r2SCAN+rVV10 run on monolayer ZrSSe stacked on monolayer ZrSeS finished: binding energy = 13.6 meV/Å², spacing = 3.35 Å, interface dipole = -0.0172 eV
r2SCAN+rVV10 run on BaMg2As2(0001) (P-3m1)/TeO2(110) (P41212) interface finished: work of separation = 0.925 J/m², shortest distance across = 1.92 Å, interface dipole = -0.124 eV